DFT results

ordered Zr0.25Ti0.75CoSi in I4mm was studied in r2SCAN, where its mean density of states in a window of roughly ±0.4 eV centred on E_F equals 0.642 states/eV per atom, its maximum phonon frequency at Γ (simulation cell) equals 446.1 cm⁻¹ and its formation energy referenced to the P4/nmm phases of ZrCoSi and TiCoSi equals 18.39 meV per atom. Sc3AlN in Pm-3m was studied in HSE06, where its mean density of states in a window of roughly ±0.4 eV centred on E_F equals 0.372 states/eV per atom and its maximum phonon frequency at Γ (simulation cell) equals 510.8 cm⁻¹. Within HSE06, WMo2Cr in P4mm is found to have a mean density of states in a window of roughly ±0.4 eV centred on E_F of 0.370 states/eV per atom. ordered Zr0.75Ti0.25Te2 in R-3m was studied in TASK (remark: doubtful), where its mean density of states in a window of roughly ±0.4 eV centred on E_F equals 0.222 states/eV per atom. Fe2InB2 in Cmmm was studied in HSE06, where its mean density of states in a window of roughly ±0.4 eV centred on E_F equals 0.218 states/eV per atom and its highest spin magnetic moment among all atomic sites equals 2.160 μ_B. Si3Sb4 in Fd-3m was studied in LDA, where its mean density of states in a window of roughly ±0.4 eV centred on E_F equals 0.580 states/eV per atom. Within PBEsol, Pr2Zr2O5S2 in I4/mmm is found to have a mean density of states in a window of roughly ±0.4 eV centred on E_F of 1.032 states/eV per atom, a spin polarization near the Fermi level of 99.85 % and a highest spin magnetic moment among all atomic sites of 1.921 μ_B. Within HSE06, Ru2AlSn in P4/mmm is found to have a mean density of states in a window of roughly ±0.4 eV centred on E_F of 0.239 states/eV per atom. Within revTPSS, PdAgSn4 in P4/mmm is found to have a mean density of states in a window of roughly ±0.4 eV centred on E_F of 0.467 states/eV per atom. Within PBEsol, La3Ti3Al2C2 in Fmmm is found to have a mean density of states in a window of roughly ±0.4 eV centred on E_F of 0.905 states/eV per atom, a G_VRH of 49.25 GPa, an E_VRH of 125.0 GPa, a maximum phonon frequency at Γ (simulation cell) of 515.9 cm⁻¹, a Poisson's ratio (Hill) of 0.269 and a longitudinal sound speed in the polycrystalline material of 5.451 km/s. Al5InAs6 in P-31m was studied in MS1, where its mean density of states in a window of roughly ±0.4 eV centred on E_F equals 0.296 states/eV per atom and its formation energy referenced to the P63/mmc phases of AlAs and InAs equals 33.03 meV per atom. Within HISS+SOC, La3Bi6SbAs2 in C2/m (biaxially strained by -0.5% in the (010) plane) is found to have a mean density of states in a window of roughly ±0.4 eV centred on E_F of 0.496 states/eV per atom. Within BEEF-vdW, Ta6C5 in C2/m is found to have a mean density of states in a window of roughly ±0.4 eV centred on E_F of 0.327 states/eV per atom. Within HSE06, Ba3Pd3Zn3CdSi2 in Cm is found to have a mean density of states in a window of roughly ±0.4 eV centred on E_F of 0.427 states/eV per atom. Zr8AgAuIn2 in C2/m was studied in LDA, where its mean density of states in a window of roughly ±0.4 eV centred on E_F equals 0.958 states/eV per atom. Within r2SCAN, Cu5Au in P2/m is found to have a mean density of states in a window of roughly ±0.4 eV centred on E_F of 0.290 states/eV per atom. Ga2B4As3N3 in P3m1 was studied in PBEsol, where its mean density of states in a window of roughly ±0.4 eV centred on E_F equals 0.155 states/eV per atom. ordered Hf0.5Ti0.5RuO4 in Cmmm was studied in v2-sregTM, where its mean density of states in a window of roughly ±0.4 eV centred on E_F equals 0.587 states/eV per atom. Y4Cu2LiAgC2 in I4/mmm was studied in BEEF-vdW, where its mean density of states in a window of roughly ±0.4 eV centred on E_F equals 0.739 states/eV per atom and its formation energy referenced to the P4/mmm phases of Y2CuAgC and Y2CuLiC equals -2.456 meV per atom. Within LDA, Y2TiAl9 in P-3m1 is found to have a mean density of states in a window of roughly ±0.4 eV centred on E_F of 0.329 states/eV per atom and a formation energy referenced to the Pm-3m phases of YAl3 and TiAl3 of 20.19 meV per atom. Within r2SCAN, LaHgHfSb3 in P21/m is found to have a mean density of states in a window of roughly ±0.4 eV centred on E_F of 0.338 states/eV per atom. La6As2SbBi3 in C2/m (pressure: 3 GPa) was studied in PBEsol, where its mean density of states in a window of roughly ±0.4 eV centred on E_F equals 0.244 states/eV per atom. CrFe2ScN in P4/mmm was studied in r2SCAN+SOC, where its mean density of states in a window of roughly ±0.4 eV centred on E_F equals 0.498 states/eV per atom, its highest spin magnetic moment among all atomic sites equals 1.903 μ_B and its largest single-atom μ_orb (magnitude) equals 0.029 μ_B. B5N3P2 in Cm was studied in TPSS, where its mean density of states in a window of roughly ±0.4 eV centred on E_F equals 0.134 states/eV per atom. WNbZrSnS8 in P-1 was studied in r2SCAN+D3(BJ), where its mean density of states in a window of roughly ±0.4 eV centred on E_F equals 0.343 states/eV per atom. Within AM05, ordered TiGe0.5Si0.5 in Amm2 is found to have a mean density of states in a window of roughly ±0.4 eV centred on E_F of 0.723 states/eV per atom. Within rVV10, Ge3ScGaTe6 in R3m is found to have a mean density of states in a window of roughly ±0.4 eV centred on E_F of 0.375 states/eV per atom. Within rev-vdW-DF2, MnRh2Sn in I4/mmm is found to have a mean density of states in a window of roughly ±0.4 eV centred on E_F of 0.350 states/eV per atom and a highest spin magnetic moment among all atomic sites of 3.636 μ_B. Within PBEsol, ordered Sr0.5Ca0.5La2InN in I4/mmm is found to have a mean density of states in a window of roughly ±0.4 eV centred on E_F of 0.582 states/eV per atom, a G_VRH of 41.37 GPa, an E_VRH of 102.1 GPa, a maximum phonon frequency at Γ (simulation cell) of 361.8 cm⁻¹, a Poisson's ratio (Hill) of 0.234 and a longitudinal sound speed in the polycrystalline material of 4.437 km/s. Within r2SCAN, Ta4Nb4NiPd3 in I4mm (pressure: 1.5 GPa) is found to have a mean density of states in a window of roughly ±0.4 eV centred on E_F of 0.750 states/eV per atom. Within OFR2, MnWB4 in Immm is found to have a mean density of states in a window of roughly ±0.4 eV centred on E_F of 0.429 states/eV per atom, a spin polarization near the Fermi level of 16.58 % and a highest spin magnetic moment among all atomic sites of 3.003 μ_B. Y6CrIn2N3 in C2/m was studied in r2SCAN, where its mean density of states in a window of roughly ±0.4 eV centred on E_F equals 0.518 states/eV per atom, its spin polarization near the Fermi level equals 2.74 %, its maximum phonon frequency at Γ (simulation cell) equals 405.0 cm⁻¹, its highest spin magnetic moment among all atomic sites equals 4.586 μ_B and its formation energy referenced to the R-3m phases of Y2InN and Y2CrN equals -6.818 meV per atom.